Within HSE06 (relaxed in HSE06), a single H2 molecule in an interstitial position in amorphous InGaZnO4 cooled from the melt at 3 K/ps (averaged over sites neighbouring voids) (remark: a learned potential made the glass; not checked against measurements) is found to have a lowest single-hop barrier (charge 0, from H2 to one H on metal and a hydroxyl) of 0.61 eV and a lowest single-hop barrier (charge 0, H2 moves to another place) of 0.81 eV.

Within r2SCAN+rVV10, SiH4 on amorphous SiO2 with 2.1 trimethylsiloxy (OSiMe3) and 2.1 OH groups per nm² (adsorbed as the whole molecule, 0.69 per square nanometre) (remark: distant slab atoms move, so it may depend on the cell's size; one small patch, and a learned potential made the glass; the surface is metastable, as it has a lower form) is found to have a shortest nonbonded distance from adsorbate Si to surface O of 3.01 Å and a largest change in Si-H bond length on adsorption of 0.005 Å.

The reaction MoOCl4 → MoCl4* + O* on Ru(0001)-(2×2)-O (0.25 ML, hcp sites) (1.01 nm² periodic slab model) was studied in rev-vdW-DF2//r2SCAN+rVV10 (remark: not checked against measurements), where its reaction energy (from the separated reactants to the adsorbed products) equals -2.58 eV.

Within RPBE//r2SCAN+rVV10, the etch step *Hf + *OH + HF(g) + HF(g) → *Hf-F + HF(g) + H2O(g) (HF turning OH into H2O, with a second HF as the proton's relay) on aminated monoclinic HfO2(001), with 3.8 bridging NH2 and 3.8 bridging OH per nm² (1.06 nm² cell) (remark: not checked against measurements; other bonds change too; the surface is metastable, as it has a lower form) is found to have a reaction energy (from the separated reactants to the separated products) of -0.50 eV, a reaction energy (from the separated reactants to the adsorbed products, before desorption) of -1.16 eV and a desorption energy of both gaseous products of 0.66 eV.